Simulation summary

r²SCAN gives CaIrLaZn [Amm2] (remark: metallic, and in good metals electrons carry most of the heat) a Wiedemann–Franz electronic thermal conductivity at 300 K of 18 W/(m K), a ratio of bulk modulus to shear modulus of 2.34, a longitudinal sound velocity v_L of 3.58 km s⁻¹, a v_t of 1.87 km s⁻¹, a mean sound speed of 2.09 km s⁻¹, a Debye temperature θ_D of 214 K and a glass limit of κ_lat of 0.48 W/(m K).
r²SCAN gives nickel monoaluminide [P213] (remark: metallic, and in good metals electrons carry most of the heat) a Wiedemann–Franz electronic thermal conductivity at 300 K of 34 W/(m K), a ratio of bulk modulus to shear modulus of 1.87, a longitudinal sound velocity v_L of 7.02 km s⁻¹, a v_t of 3.92 km s⁻¹, a mean sound speed of 4.37 km s⁻¹, a Debye temperature θ_D of 568 K and a glass limit of κ_lat of 1.6 W/(m K).
r²SCAN predicts that Sr2Pd2Al [Fdd2] (remark: metallic, and in good metals electrons carry most of the heat) has a Wiedemann–Franz electronic thermal conductivity at 300 K of 9.6 W/(m K), a ratio of bulk modulus to shear modulus of 2.23, a longitudinal sound velocity v_L of 3.93 km s⁻¹, a v_t of 2.08 km s⁻¹, a mean sound speed of 2.33 km s⁻¹, a Debye temperature θ_D of 238 K and a glass limit of κ_lat of 0.53 W/(m K).
r²SCAN gives ordered W0.5Mo0.5 [C2/m] (remark: metallic, and in good metals electrons carry most of the heat) a Wiedemann–Franz electronic thermal conductivity at 300 K of 130 W/(m K), a ratio of bulk modulus to shear modulus of 2.06, a longitudinal sound velocity v_L of 5.76 km s⁻¹, a v_t of 3.12 km s⁻¹, a mean sound speed of 3.48 km s⁻¹, a Debye temperature θ_D of 414 K and a glass limit of κ_lat of 1.1 W/(m K).
r²SCAN predicts that Ru2Si2Tb [I4/mmm] (remark: metallic, and in good metals electrons carry most of the heat) has a Wiedemann–Franz electronic thermal conductivity at 300 K of 49 W/(m K), a ratio of bulk modulus to shear modulus of 1.83, a longitudinal sound velocity v_L of 5.76 km s⁻¹, a v_t of 3.24 km s⁻¹, a mean sound speed of 3.61 km s⁻¹, a Debye temperature θ_D of 421 K and a glass limit of κ_lat of 1.0 W/(m K).
r²SCAN predicts that InN2SZr4 [P-6m2] (remark: metallic, and in good metals electrons carry most of the heat) has a Wiedemann–Franz electronic thermal conductivity at 300 K of 22 W/(m K), a ratio of bulk modulus to shear modulus of 1.82, a longitudinal sound velocity v_L of 6.26 km s⁻¹, a v_t of 3.53 km s⁻¹, a mean sound speed of 3.92 km s⁻¹, a Debye temperature θ_D of 461 K and a glass limit of κ_lat of 1.2 W/(m K).
r²SCAN gives As2IrRuSr [I-4m2] (remark: metallic, and in good metals electrons carry most of the heat) a Wiedemann–Franz electronic thermal conductivity at 300 K of 14 W/(m K), a ratio of bulk modulus to shear modulus of 2.54, a longitudinal sound velocity v_L of 4.02 km s⁻¹, a v_t of 2.04 km s⁻¹, a mean sound speed of 2.29 km s⁻¹, a Debye temperature θ_D of 250 K and a glass limit of κ_lat of 0.61 W/(m K).
r2SCAN+rVV10 predicts that 1T-Ta2CS2 [P-3m1] (remark: metallic, and in good metals electrons carry most of the heat) has a κ_e at 300 K (Wiedemann–Franz, PBEsol+SOC) of 16 W/(m K), a ratio of bulk modulus to shear modulus of 1.50, a longitudinal sound velocity v_L of 4.02 km s⁻¹, a v_t of 2.39 km s⁻¹, a mean sound speed of 2.64 km s⁻¹, a Debye temperature θ_D of 312 K and a glass limit of κ_lat of 0.77 W/(m K).
r²SCAN gives AlPtSm [Pnma] (remark: metallic, and in good metals electrons carry most of the heat) a Wiedemann–Franz electronic thermal conductivity at 300 K of 14 W/(m K), a ratio of bulk modulus to shear modulus of 3.34, a longitudinal sound velocity v_L of 3.98 km s⁻¹, a v_t of 1.84 km s⁻¹, a mean sound speed of 2.08 km s⁻¹, a Debye temperature θ_D of 226 K and a glass limit of κ_lat of 0.57 W/(m K).
r²SCAN gives PrCo2B2 [I4/mmm] (remark: metallic, and in good metals electrons carry most of the heat) a Wiedemann–Franz electronic thermal conductivity at 300 K of 40 W/(m K), a ratio of bulk modulus to shear modulus of 1.55, a longitudinal sound velocity v_L of 6.18 km s⁻¹, a v_t of 3.64 km s⁻¹, a mean sound speed of 4.03 km s⁻¹, a Debye temperature θ_D of 513 K and a glass limit of κ_lat of 1.4 W/(m K).
r²SCAN gives Mg2ZnZr2 [I4/mmm] (remark: metallic, and in good metals electrons carry most of the heat) a Wiedemann–Franz electronic thermal conductivity at 300 K of 16 W/(m K), a ratio of bulk modulus to shear modulus of 1.81, a longitudinal sound velocity v_L of 4.91 km s⁻¹, a v_t of 2.77 km s⁻¹, a mean sound speed of 3.08 km s⁻¹, a Debye temperature θ_D of 335 K and a glass limit of κ_lat of 0.77 W/(m K).
r²SCAN predicts that CGa2NSc4 [P-3m1] (remark: metallic, and in good metals electrons carry most of the heat) has a PBEsol Wiedemann-Franz electronic thermal conductivity κ_el at 300 K of 7.9 W/(m K), a ratio of bulk modulus to shear modulus of 1.45, a longitudinal sound velocity v_L of 6.82 km s⁻¹, a v_t of 4.09 km s⁻¹, a mean sound speed of 4.53 km s⁻¹, a Debye temperature θ_D of 530 K and a glass limit of κ_lat of 1.3 W/(m K).
r²SCAN gives B2 AgMg [Pm-3m] (remark: metallic, and in good metals electrons carry most of the heat) a Wiedemann–Franz electronic thermal conductivity at 300 K of 200 W/(m K), a ratio of bulk modulus to shear modulus of 2.21, a longitudinal sound velocity v_L of 4.32 km s⁻¹, a v_t of 2.29 km s⁻¹, a mean sound speed of 2.56 km s⁻¹, a Debye temperature θ_D of 291 K and a glass limit of κ_lat of 0.72 W/(m K).
r²SCAN gives Ga2La [I41/amd] (remark: metallic, and in good metals electrons carry most of the heat) a Wiedemann–Franz electronic thermal conductivity at 300 K of 11 W/(m K), a ratio of bulk modulus to shear modulus of 1.40, a longitudinal sound velocity v_L of 4.71 km s⁻¹, a v_t of 2.85 km s⁻¹, a mean sound speed of 3.15 km s⁻¹, a Debye temperature θ_D of 326 K and a glass limit of κ_lat of 0.70 W/(m K).
r²SCAN predicts that B2GeNb4Sn [P-6m2] (remark: metallic, and in good metals electrons carry most of the heat) has a Wiedemann–Franz electronic thermal conductivity at 300 K of 22 W/(m K), a ratio of bulk modulus to shear modulus of 2.26, a longitudinal sound velocity v_L of 5.98 km s⁻¹, a v_t of 3.15 km s⁻¹, a mean sound speed of 3.53 km s⁻¹, a Debye temperature θ_D of 420 K and a glass limit of κ_lat of 1.1 W/(m K).
r²SCAN gives D022 Ni3V [I4/mmm] (remark: metallic, and in good metals electrons carry most of the heat) a Wiedemann–Franz electronic thermal conductivity at 300 K of 54 W/(m K), a ratio of bulk modulus to shear modulus of 2.18, a longitudinal sound velocity v_L of 6.69 km s⁻¹, a v_t of 3.57 km s⁻¹, a mean sound speed of 3.98 km s⁻¹, a Debye temperature θ_D of 536 K and a glass limit of κ_lat of 1.6 W/(m K).